Task: estimate the r2SCAN result for ZnBeSi2P4 (space group I-4).
Answer: ⟨V_Bader⟩(Be) 2.4 Å3, ⟨V_Bader⟩(Zn) 13.8 Å3, ⟨V_Bader⟩(Si) 8.6 Å3 and ⟨V_Bader⟩(P) 27.2 Å3